{"compound": "fluorinated HfO2(001) (monoclinic), 7.6 bridging F nm⁻², after adsorption of 1.9 HF nm⁻²", "system": "simulation cell with a 1.05 nm² cross-section parallel to the surface", "method": "r²SCAN+rVV10", "remark": "from a provisional projection; the starting surface has a lower form", "mean ICOHP per H-O bond, added H with 1 O neighbors [eV]": -9.22, "ICOBI bond index of the H–O bonds, averaged over added H with O coordination number 1": 0.74}